Task: estimate the r²SCAN result for orthorhombic VCrCoPt in Pmmm.
Answer: E_f -0.23 eV per atom

Task: estimate the r²SCAN result for orthorhombic AcPO in Cmcm.
Answer: E_f -2.51 eV per atom

Q: What does r²SCAN give for Ta3InC2 in P63/mmc?
A: The E_f is -0.57 eV per atom.

Q: What does r²SCAN give for tetragonal Ir3Zn in I4/mmm?
A: The E_f is -0.08 eV per atom.

Q: What does r²SCAN give for tetragonal Au4Al in I4/m?
A: The E_f is -0.19 eV per atom.

Task: estimate the r²SCAN result for Pa2O4Te in R-3m.
Answer: E_f -3.30 eV per atom

Task: estimate the r²SCAN result for monoclinic Tl2CrPu3O12 in C2/m.
Answer: E_f -2.22 eV per atom

Task: estimate the r²SCAN result for Ba2Mg3Pd2 in C2/m.
Answer: E_f -0.43 eV per atom

Q: What does r2SCAN+U give for monoclinic BaFeNpO5 in C2/c?
A: The E_f is -2.84 eV per atom.

Task: estimate the r²SCAN result for monoclinic ScCu2Au8 in C2/m.
Answer: E_f -0.26 eV per atom

Task: estimate the r²SCAN result for Co4ZnGa11 in P2/m.
Answer: E_f -0.19 eV per atom

Q: What does r²SCAN give for orthorhombic TlAg6O8(NO3) in Fmm2?
A: The E_f is -0.29 eV per atom.